Computed values

When rhombohedral GdKSe2 (No. 166) is calculated with mBEEF (remark: doubtful: it includes the strain energy of another functional's geometry), the formation enthalpy is -1.91 eV/atom.